With DFT (PBE), we obtain for TiSi7C8 (space group P3m1, No. 156) a calculated minimum vertical band gap of 1.502 eV. Calculations on MoWO6 (space group P4mm, No. 99) with PBE0@PBE yield a calculated minimum vertical band gap of 2.374 eV. With LAK, we obtain for Ag2TaSbO6 (space group R-3) a calculated minimum vertical band gap of 2.443 eV. With GW (G0W0 from PBE), we obtain for germanium carbide (space group P63mc, No. 186) (lattice fixed to that of SiC) a calculated minimum vertical band gap of 4.859 eV. Calculations on Sn3SiO8 (space group C2, No. 5) with PBE0@PBE yield a calculated minimum vertical band gap of 4.521 eV. With PBE0, we obtain for Ge7Se6Te (space group C2/m, No. 12) (under 1.5 GPa pressure) a calculated minimum vertical band gap of 0.706 eV. Calculations on SnGeSe2 (space group Pmc21, No. 26) (under uniaxial strain of -1.5% in the [100] direction) with HSE06@PBE yield a calculated minimum vertical band gap of 1.530 eV. Calculations on Mg2Hg2TeSe3 (space group R3m, No. 160) with PBE0 yield a calculated minimum vertical band gap of 1.475 eV.